Computed values

Crystal & Space group & System & lab value & Functional & Remark & K0 [GPa] \\
\hline
Pb3MnSe2Te2 & Pm, no. 6 & - & - & SevenNet-0 (machine-learned potential) & not the ground state & 34 \\
ordered Hg0.5Zn0.5Se & P3m1, no. 156 & - & - & PBE & - & 47 \\
MnVAs2 & P-3m1 & - & - & SevenNet-0 (machine-learned potential) & - & 84 \\
HfZr2N3 & P-3m1, no. 164 & using the Zr2TiN3 cell parameters & - & PBEsol & - & 353 \\
WTeO6 & P4mm, no. 99 & - & - & PET-OMat-S (machine-learned potential) & doubtful & 199 \\
hexagonal BiK3 & P63/mmc, no. 194 & - & - & PBEsol & - & 12 \\
MoAl6O12 & R-3, no. 148 & - & - & PBEsol & - & 228 \\
Ga4In3As7 & R3m, no. 160 & - & - & PET-MAD-S 1.6 (machine-learned potential) & - & 59 \\
CuAg6Co5 & P3m1, no. 156 & - & - & EAM (force field) & - & 138 \\
Hf2GeSiO8 & I-4 & - & - & MACE-MPA-0 (machine-learned potential) & - & 223 \\
fcc Ir & - & - & bulk modulus 370 GPa (fcc) & PBE & - & 350 \\
ZrSiSe & P4/nmm & on the lattice of ZrSiS & ZrSiSe (tetragonal P4/nmm): bulk modulus 80 GPa (298 K, Birch-Murnaghan fit, B0' = 16, high-pressure synchrotron XRD) & PBEsol & - & 176 \\
Ni6CoMn & C2/m, no. 12 & - & - & MEAM (force field) & - & 188 \\
SrCa2F6 & I4/mmm & - & - & LDA & - & 101 \\
Hf3Sr2BaO9 & P-3m1, no. 164 & - & - & SevenNet-0 (machine-learned potential) & - & 165 \\
Hg3Cd3Se2Te4 & P3m1, no. 156 & - & - & Stillinger-Weber (force field) & - & 46 \\
ordered AlP0.5As0.5 & R3m, no. 160 & - & - & PBEsol & - & 79 \\
Ga3PAsSb & P3m1, no. 156 & - & - & PBE & - & 57 \\
Li2BaSe2 & I4/mmm, no. 139 & - & - & WC & - & 42 \\
MgBiSbSe4 & C2/m & - & - & MACE-MPA-0+D3(BJ) (machine-learned potential) & - & 35 \\
Cu4SnAs & P4mm & - & - & MACE-MPA-0 (machine-learned potential) & - & 97 \\
CdZnTe2 & I-42d & - & - & bond-order (force field) & - & 45 \\
CsNaCd8As6 & Pmmm & - & - & MACE-MPA-0 (machine-learned potential) & - & 24 \\
Na & Im-3m, no. 229 & - & bulk modulus 6.4 GPa (298 K, isothermal) & PBEsol & - & 8 \\